Simulation summary

ilmenite-type ZnGeO3 by DD-RSH-CAM => calculated DD-RSH-CAM band gap 5.83 eV